Simulation summary

formula	system	functional	remark	result
Ag in place of one Ti atom 5.1 Å below the Si/Ti-terminated TiSi(210) surface	axes b < c < a	r²SCAN+rVV10 on rescaled rev-vdW-DF2 geometries	the same calculation in rev-vdW-DF2 missed its lab check on pure metals	substitution energy of Ag for Ti relative to bulk Ag and bulk Ti 3.55 eV
gas-phase protonolysis TS for Ta(CH3)3ClI + HI → Ta(CH3)3I2 + HCl	reaction path with spin multiplicity 1	ωB97X-D3(BJ)	-	magnitude of the imaginary vibrational frequency 385 cm^-1; sum of Hirshfeld charges on the atoms of the first reactant -0.04 e
amorphous Ga-Zn oxide (Ga:Zn = 2:1)	O atom (bonded to 2 Ga and 1 Zn; 2.55 Å from the defect) at an O vacancy holding two H (charge 0; as two H on metals; the missing O was bonded to 2 Ga and 1 Zn; nearest metals Ga at 2.0 Å, Zn at 2.0 Å, Ga at 2.3 Å, Ga at 3.2 Å and Ga at 3.2 Å)	r2SCAN meta-GGA	not checked against measurements; a learned potential made the glass; with the core hole its sign may differ	O 1s BE shift (initial state only) vs. mean O BE of the defect-free film 0.09 eV; initial-state O 1s core-level binding energy shift relative to the same atom in the defect-free structure 0.41 eV
the reaction SiH3CH3* → CH3* + SiH3* on Si-terminated PtSi(011) (axes b < a < c) precovered with 17.7 Pt per nm²	1.58 nm² cell	rev-vdW-DF2	this method missed its lab check on clean surfaces' barriers; a bond is so stretched that an adsorbate may be little more than its pieces; only an estimate, as no saddle converged	reverse activation barrier from the separately adsorbed products 1.88 eV
InS monolayer with the GaSe structure on polar monolayer In2S3 with the α-In2Se3 structure	1×1 to 1×1 matching with the polar layer strained, dipole pointing at GaSe-type InS on the fourfold side	rev-vdW-DF2	not checked against measurements	vdW gap d_vdW (atomic plane to atomic plane) 2.900 Å; electrostatic potential difference (top vacuum minus bottom vacuum) 1.421 V
intermediate of the gas-phase protolysis WH2Cp2 + PH3 → WH(PH2)Cp2 + H2	S = 0, its only reacting bonds being the original W–H and the newly formed W–P	PW6B95-D3(BJ)//ωB97X-D3(BJ)	not checked against measurements	298 K enthalpy referenced to the isolated reactants 170.3 kJ mol⁻¹
reaction Mo((CH3)3CN)2(N(CH3)2)2* + O* → Mo(CH3C(CH2)(CH3)N)((CH3)3CN)(N(CH3)2)2* + OH* on Mo(321) precovered with 7.8 O per nm²	in-plane cell area 1.67 nm²	harmonic transition-state theory on optB88-vdW//rev-vdW-DF2	the same calculation in rev-vdW-DF2 missed its lab check on clean surfaces' barriers; the layer rearranges into a higher form than its reference, and a lower one may exist; it may split as it lands; may be too fast, as any rise to the separated fragments isn't counted	log10 of the site-normalized forward rate constant in s⁻¹ at unit coverages, 200 °C -2.5; log10 of the site-normalized forward rate constant in s⁻¹ at unit coverages, 300 °C 0.0; log10 of the site-normalized forward rate constant in s⁻¹ at unit coverages, 400 °C 1.8
reaction Rh(EtCp)(cod)* + O* → Rh(EtCp)* + cyclo[CH(O)CH2CH2CHCHCH2CH2CH]* on Rh(211)	cod: 1,5-cyclooctadiene	harmonic transition-state theory on optB88-vdW//rev-vdW-DF2	the same calculation in rev-vdW-DF2 missed its lab check on barriers; an adsorbate's ring lies on the surface, and has nearly left its metal; the barrier may be far too high, as the path may not begin at the reactant's lowest pose; only an estimate, as no saddle converged	log10 of the site-normalized forward rate constant in s⁻¹ at unit coverages, 200 °C -9.8; log10 of the site-normalized forward rate constant in s⁻¹ at unit coverages, 300 °C -6.0; log10 of the site-normalized forward rate constant in s⁻¹ at unit coverages, 400 °C -3.3; log₁₀(k_−1/s⁻¹), reverse step, per site with θ = 1 for each reacting adsorbate, T = 300 °C -12.8
α-calcium fluoride	Va_F, overall spin moment 1 μB when the defect charge is 0, 0 μB when it is -1	r²SCAN + one-dimensional multiphonon theory with HSE06 coupling	such values missed their lab check badly, and real capture can be far faster	direct non-radiative multiphonon capture cross-section for electrons at 300 K, defect initially in charge state 0 8.2e-15 cm²
aluminum nitride (AlN)	(Li_Al + Va_N) complex, charge +2, spin 1/2, about Cs symmetry, nucleus: Al with 4 N at 1.87 to 1.88 Å, 1.88 Å from the atom with the most spin	DD-PBE0 on HSE06 geometries	the isotropic part lacks core polarization	isotropic ²⁷Al HFCC -28.2 MHz; ²⁷Al anisotropic hyperfine constant b (A∥ = a + 2b) 1.33 MHz
GaEt3 adsorbed on 4H-SiC(0001), with one H on each top Si atom	undissociated, 1.02 molecules/nm²	RPBE-D3//r²SCAN+rVV10	not checked against measurements	electronic adsorption energy ΔE_ads, exothermic negative -0.61 eV
amorphous oxide with a metal composition of In:Ga:Zn = 1:3:2	In atom (bonded to 5 O; to 6 O without the defect; 3.82 Å from the defect) at an O vacancy holding two H (charge 0; as two H on metals; the missing O was bonded to 1 Ga and 3 Zn; nearest metals Zn at 1.7 Å, Zn at 2.0 Å, Ga at 2.3 Å, Zn at 2.9 Å and Ga at 3.2 Å)	LAK on r²SCAN geometries	such values missed their lab check, which had only other elements; a learned potential made the glass	¹¹⁵In quadrupolar coupling constant C_Q 220 MHz